First-principles data

compound; space group; theory; average volume per atom [Å³/atom]
scandium cobalt telluride Sc12Co6Te; Im-3; r²SCAN; 19